First-principles data

La5Ga2Te in I4/mcm by r2SCAN => enthalpy of formation -0.81 eV/atom
SrPdPtSn$_2$ in No. 129 by r2SCAN => enthalpy of formation -0.78 eV/atom
MgMo$_2$Rh$_3$ in No. 123 by r2SCAN => enthalpy of formation -0.27 eV/atom
CrPd2Si3 in Pmc21 by r2SCAN => enthalpy of formation -0.39 eV/atom